Calculations on zinc-blende MgSe (F-43m) with DFT (r2SCAN) yield a ⟨ε_static⟩ of 6.7, an average polar optical phonon energy ħω_po of 43 meV and an average phonon energy ⟨ħω⟩ of 24 meV.